Y2CSe (No. 194) by DFT (PBEsol) → C33 215.0 GPa, C44 75.39 GPa, VRH Poisson's ratio 0.221, isotropic aggregate V_P 5.954 km s⁻¹, transverse elastic wave velocity in the polycrystal 3.562 km s⁻¹, Debye temperature derived from elastic moduli 434.7 K
Ag2CaSrP2 (No. 164) by DFT (PBEsol) → C33 79.71 GPa, C44 34.85 GPa, VRH Poisson's ratio 0.251, isotropic aggregate V_P 4.783 km s⁻¹, transverse elastic wave velocity in the polycrystal 2.759 km s⁻¹, Debye temperature derived from elastic moduli 329.1 K
TaTi4C4 (No. 87) by DFT (PBEsol) → C33 489.4 GPa, C44 135.8 GPa, VRH Poisson's ratio 0.216, isotropic aggregate V_P 8.053 km s⁻¹, transverse elastic wave velocity in the polycrystal 4.849 km s⁻¹, Debye temperature derived from elastic moduli 713.9 K
Bi2Ca2Ba (No. 164) by PBEsol+D3(BJ) → C33 35.41 GPa, C44 25.99 GPa, maximum zone-centre vibrational frequency of the computational cell 180.5 cm^-1, VRH Poisson's ratio 0.280, isotropic aggregate V_P 3.105 km s⁻¹, transverse elastic wave velocity in the polycrystal 1.716 km s⁻¹
In2Ir2Sr (No. 139) by DFT (PBEsol) → C33 176.4 GPa, C44 33.81 GPa, VRH Poisson's ratio 0.367, isotropic aggregate V_P 3.784 km s⁻¹, transverse elastic wave velocity in the polycrystal 1.736 km s⁻¹, Debye temperature derived from elastic moduli 207.8 K
CaAlIn (I4/mmm) by DFT (PBEsol) → C33 85.60 GPa, C44 21.12 GPa, directionally averaged bare plasma frequency 4.596 eV, free-carrier plasma energy in the ab plane 4.974 eV, c-axis Drude plasma frequency 3.727 eV, bulk resistivity × MFP, directional mean 16.21 10⁻¹⁶ Ω m²
Ga3Au2Y (No. 191) by DFT (PBEsol) → C33 170.1 GPa, C44 21.05 GPa, directionally averaged bare plasma frequency 6.041 eV, free-carrier plasma energy in the ab plane 5.983 eV, c-axis Drude plasma frequency 6.155 eV, bulk resistivity × MFP, directional mean 13.16 10⁻¹⁶ Ω m²
Cd2RbCsP2 (No. 99) by PBEsol0+SOC → C33 28.79 GPa, C44 11.82 GPa, VRH Poisson's ratio 0.230, isotropic aggregate V_P 3.099 km s⁻¹, transverse elastic wave velocity in the polycrystal 1.835 km s⁻¹, Debye temperature derived from elastic moduli 199.9 K
GaNi2Ti3 (No. 123) by HSE06 hybrid DFT → C33 229.8 GPa, C44 44.02 GPa, VRH Poisson's ratio 0.359, isotropic aggregate V_P 5.667 km s⁻¹, transverse elastic wave velocity in the polycrystal 2.656 km s⁻¹, Debye temperature derived from elastic moduli 367.9 K
PdLaAs (No. 109) by HSE06 hybrid DFT → C33 185.2 GPa, C44 29.69 GPa, VRH Poisson's ratio 0.333, isotropic aggregate V_P 4.385 km s⁻¹, transverse elastic wave velocity in the polycrystal 2.192 km s⁻¹, Debye temperature derived from elastic moduli 258.9 K
Ca8LiPd3 (P422) by DFT (PBEsol) → C33 50.47 GPa, C44 10.49 GPa, VRH Poisson's ratio 0.314, isotropic aggregate V_P 4.029 km s⁻¹, transverse elastic wave velocity in the polycrystal 2.099 km s⁻¹, Debye temperature derived from elastic moduli 231.2 K
ZnTiZr2 (No. 131) by DFT (PBEsol) → C33 212.6 GPa, C44 50.08 GPa, VRH Poisson's ratio 0.272, isotropic aggregate V_P 5.295 km s⁻¹, transverse elastic wave velocity in the polycrystal 2.963 km s⁻¹, Debye temperature derived from elastic moduli 371.2 K
Hg2Cu2MgSr (No. 164) by DFT (PBEsol) → C33 72.51 GPa, C44 19.02 GPa, VRH Poisson's ratio 0.331, isotropic aggregate V_P 3.259 km s⁻¹, transverse elastic wave velocity in the polycrystal 1.637 km s⁻¹, Debye temperature derived from elastic moduli 197.9 K
In2BC2 (No. 139) by HSE12 → C33 406.6 GPa, C44 52.33 GPa, VRH Poisson's ratio 0.273, isotropic aggregate V_P 5.659 km s⁻¹, transverse elastic wave velocity in the polycrystal 3.164 km s⁻¹, Debye temperature derived from elastic moduli 442.8 K
kesterite CuLi2PS4 by HSEsol → C33 63.82 GPa, C44 32.28 GPa, maximum zone-centre vibrational frequency of the computational cell 546.8 cm^-1, VRH Poisson's ratio 0.314, isotropic aggregate V_P 5.334 km s⁻¹, transverse elastic wave velocity in the polycrystal 2.779 km s⁻¹
AlGaAsSb (No. 156) by DFT (PBEsol) → C33 127.8 GPa, C44 27.09 GPa, VRH Poisson's ratio 0.263, Vickers hardness H_V from an empirical formula 5.144 GPa, isotropic aggregate V_P 4.731 km s⁻¹, transverse elastic wave velocity in the polycrystal 2.681 km s⁻¹
Ti3NbGe2 (No. 107) by DFT (PBEsol) → C33 311.9 GPa, C44 70.02 GPa, VRH Poisson's ratio 0.317, isotropic aggregate V_P 5.965 km s⁻¹, transverse elastic wave velocity in the polycrystal 3.087 km s⁻¹, Debye temperature derived from elastic moduli 409.6 K
RhTlF6 (No. 148) by HSE06 hybrid DFT → C33 73.88 GPa, C44 39.72 GPa, VRH Poisson's ratio 0.202, isotropic aggregate V_P 3.105 km s⁻¹, transverse elastic wave velocity in the polycrystal 1.898 km s⁻¹, Debye temperature derived from elastic moduli 257.6 K
Zr4GaC2P (P-6m2) by DFT (PBEsol) → C33 258.2 GPa, C44 110.9 GPa, VRH Poisson's ratio 0.237, isotropic aggregate V_P 6.690 km s⁻¹, transverse elastic wave velocity in the polycrystal 3.927 km s⁻¹, Debye temperature derived from elastic moduli 514.6 K
LaSc2Ga3 (P4/mmm) by DFT (PBEsol) → C33 109.8 GPa, C44 64.10 GPa, VRH Poisson's ratio 0.284
Au6PdCa (No. 139) by DFT (PBEsol) → C33 179.1 GPa, C44 47.01 GPa, VRH Poisson's ratio 0.382, isotropic aggregate V_P 3.449 km s⁻¹, transverse elastic wave velocity in the polycrystal 1.506 km s⁻¹, Debye temperature derived from elastic moduli 195.4 K
CdMg3Ge8 (No. 166) by DFT (PBEsol) → C33 81.22 GPa, C44 15.06 GPa, maximum zone-centre vibrational frequency of the computational cell 266.2 cm^-1, E_mix (ref. MgGe2 and CdGe2, both R-3m) 3.959 meV per atom, VRH Poisson's ratio 0.321, isotropic aggregate V_P 4.111 km s⁻¹
AlCdAsSe (No. 160) by DFT (PBEsol) → C33 116.9 GPa, C44 22.57 GPa, VRH Poisson's ratio 0.314, isotropic aggregate V_P 4.460 km s⁻¹, transverse elastic wave velocity in the polycrystal 2.321 km s⁻¹, Debye temperature derived from elastic moduli 263.9 K
TiZr3F8 (No. 160) by rVV10 → C33 45.45 GPa, C44 14.09 GPa, maximum zone-centre vibrational frequency of the computational cell 463.7 cm^-1, E_mix (ref. TiF2 and ZrF2, both R3m) 11.72 meV per atom, VRH Poisson's ratio 0.228